DFT results

Compound & Space group & System & Method & Result \\
\hline
FeSi-type ruthenium monosilicide & - & (001) surface plane, 9.4 Å film & PBEsol & surface energy per unit area 2.42 J/m^2 \\
monoclinic AgCuS2 & P21/c, #14 & (010) surface plane, 9.3 Å film & PBE & density of states within about 0.2 eV of the Fermi energy 0.664 states/eV per atom \\